First-principles data

Formula, System, Theory, Remark, Result
Co(0001) with 1.2 Cl per nm² on its terrace, "etch step *CoCl2 + *Cl → CoCl3(g) (the Co is an adatom, and takes Cl from the terrace), 0.84 nm² cell", r2SCAN+rVV10, not checked against measurements; a higher saddle may lie on the way; the saddle may be that of another motion, activation energy Ea 0.31 eV; reverse activation energy from the adsorbed products 0.25 eV
Ge dangling bond (backed by three Ge) with added H near the interface of nitrided GeO2 on Ge(001), distance from interface 1 into the Ge: 0.9 Å, hybrid DFT (HSE06), one site in one model; shallow levels aren't counted; a lower structure may be missing, q for all EF within the Ge band gap 0.00 e
pristine Ru(0001), "Cl atom (bonded to 3 Ru of the surface; one of 2 alike) of reacted InCl3 (split into ClIn (on Ru) and 2 × Cl (on Ru)), coverage = 0.99/nm2", r2SCAN ΔSCF on r2SCAN+rVV10 geometries, "its lab check passed, but had no case like this; other products may be lower", "Cl 2p3/2 BE (vs. EF, one-point calibration to experiment) 198.84 eV"
gas-phase fragmentation of the Si(O)H2⁻ anion to H⁻ and neutral Si(O)H, -, ωB97M-V//ωB97X-D3(BJ), not checked against measurements, ΔE of dissociation at 0 K 3.47 eV